aqueous conversion of [Co(C2H4NO2)(OH)(H2O)3] (octahedral, quartet, ligand bound by 1 amine N and 1 carboxyl O) to [Co(C2H4NO2)(OH)(H2O)2] (trigonal bipyramidal, quartet, ligand bound by 1 amine N and 1 carboxyl O), balanced by liquid water; ligand, in any protonation state: glycinate by ωB97M-V/SMD//B3LYP-D4 with no outer waters (remark: not checked against measurements) → Gibbs energy change under standard-state conditions at 25 °C 0.7 kJ mol⁻¹